First-principles data

crystal	space group	system	theory	energy of formation [eV per atom]	observed
Mn2Ni2GeSb	#122	-	r2SCAN	-0.30	-
Rb2Cu3AlF12	#5	-	r2SCAN	-2.58	-
CsRbPtAs2	#63	-	r2SCAN	-0.62	-
KNaAs2Te2O12	#3	-	r²SCAN+rVV10	-1.44	-
MnCo2B3	#62	-	r2SCAN	-0.30	-
Cu2NiSnS5	R3m	-	r2SCAN	-0.35	-
BiOBr (bismuth(III) oxybromide)	#198	-	HSEsol	-0.94	BiOBr (P4/nmm): formation enthalpy = -297 kJ/mol
Cu2TcO3	#12	-	r²SCAN+rVV10	-1.00	-
LiV4O5	#2	-	r²SCAN+U	-2.28	-
YIrSn	#189	-	r²SCAN+rVV10	-0.92	-
Li3Ru6Zn2P6	I4/mmm	-	r2SCAN	-0.64	-
NaPt3Tl2	#194	-	r²SCAN+rVV10	-0.19	-
BaCdZn	#62	-	r2SCAN	-0.28	-
La2RhI2	#166	-	PBE	-1.16	-
NiCrO4 (nickel(II) chromate)	#63	-	r²SCAN+rVV10	-1.69	-
AlVO4 (aluminium orthovanadate)	#63	without spin polarization	r2SCAN	-2.84	-
MnI2 (manganous iodide)	#72	-	r²SCAN+rVV10	-0.77	MnI2 (P-3m1): formation enthalpy = -59.3 kcal/mol (298 K)
BeHfO3	#167	-	r2SCAN	-3.35	-
Ti6RuCu3	#123	-	r²SCAN+rVV10	-0.21	-
V2Os5AlB2	P4/mbm	-	PBE	-0.29	-
SD-Li2PO2N	-	-	HSE06	-1.98	-
LaRh4In4	#139	-	r2SCAN	-0.58	-
LiLa2BiI6	Cm	-	r²SCAN+D4	-1.51	-
YbHfF6	#225	-	r2SCAN	-4.05	-